| compound | space group | method | width of hyperbolic range [eV] | mean interband ε2 from 800 to 2500 nm |
|---|---|---|---|---|
| Fe3Co | P4/nmm | DFT (r2SCAN) | 0.00 | 21 |
| Mg3 Y1 Zn4 | P4/mmm | DFT (r2SCAN) | 0.00 | 46 |
| Ir1 Rh3 | Cmmm | DFT (r2SCAN) | 0.00 | 61 |
| Al1 La1 Zn11 | C2/m | DFT (r2SCAN) | 0.00 | 44 |
| Bi1 Ga1 Mg14 | P-6m2 | DFT (r2SCAN) | 0.00 | 79 |
| Ca1 In1 Sc1 | P63/mmc | DFT (r2SCAN) | 0.00 | 34 |
| Y2Ru2Al | Cmce | DFT (r2SCAN) | 0.00 | 41 |
| In1 Ru1 Y1 | P-62m | DFT (r2SCAN) | 0.00 | 54 |
| La3 P1 Te2 | Immm | r2SCAN+rVV10 | 0.00 | 5.1 |
| Al1 Mo5 V6 | Immm | DFT (r2SCAN) | 0.00 | 70 |
| Sr2MgCu4Zn3 | P-4m2 | DFT (r2SCAN) | 0.00 | 41 |
| Bi1 C2 Ga1 Ti4 | P-6m2 | DFT (r2SCAN) | 0.00 | 37 |
| Ba1 La2 Mg1 | P4mm | DFT (r2SCAN) | 0.00 | 45 |
| Ag1 Ca1 Ge1 Ni1 | P4/nmm | DFT (r2SCAN) | 0.00 | 28 |
| SrAuSn3 | Cmmm | DFT (r2SCAN) | 0.00 | 37 |
| Cu3 Rh4 Sb1 | I4/mmm | DFT (r2SCAN) | 0.00 | 33 |
| Ba3Mg7Zn4 | C2/m | DFT (r2SCAN) | 0.00 | 50 |
| Al1 Mg1 Ni1 | Pnma | DFT (r2SCAN) | 0.00 | 41 |
| Ag6 Ca1 Ga2 | P4/mmm | DFT (r2SCAN) | 0.00 | 48 |
| YTe2 | Immm | r2SCAN+rVV10 | 1.70 | 7.3 |
| Al4 Pd1 Rh5 | P4/mmm | DFT (r2SCAN) | 0.00 | 38 |
| Cu4 Sc1 | I4/m | DFT (r2SCAN) | 0.00 | 20 |
| ZnGa3Al12 | P4/mmm | DFT (r2SCAN) | 0.00 | 56 |
| Eu1 Ge2 | Cmmm | DFT (r2SCAN) | 0.00 | 46 |
| Ba2 In4 Pd3 Sn1 | P-4m2 | DFT (r2SCAN) | 0.00 | 39 |
| Cu1 Mg1 Pt1 Zn1 | I-4m2 | DFT (r2SCAN) | 0.00 | 32 |
| Ag1 Ir3 Sb4 Sr2 | P-4m2 | DFT (r2SCAN) | 0.00 | 31 |
| C3 Hf6 N2 O1 | C2/m | DFT (r2SCAN) | 0.00 | 28 |
| Au3 Ge2 | Cmcm | DFT (r2SCAN) | 0.00 | 61 |
| Ca1 Cu1 | Pnma | DFT (r2SCAN) | 0.00 | 35 |
| Rh1 Sc3 Te2 Zr3 | P-62m | DFT (r2SCAN) | 0.00 | 36 |
| Au1 Fe1 Pt2 | R-3m | DFT (r2SCAN) | 0.00 | 50 |